SevenNet-l3i5 (machine-learned potential) gives O substituting for F in K2PdF4 in P4/mmm (1 in 16) a substitution energy of 2.61 eV. r²SCAN gives the (001) face of CsAuSe3 in C2/c, no. 15 (14.1 Å film) a calculated smallest valence-to-conduction band gap at the same k-point of 1.789 eV.